Simulation summary

Calculations on a neutral Hf-on-Ti antisite defect (Hf_Ti) in HfTi2N3 (space group P-3m1) (periodic cell with 24 atoms) with DFT (PBEsol) yield an average outward displacement of the defect's nearest neighbors of 0.035 Å and a maximum host-atom displacement of 0.046 Å.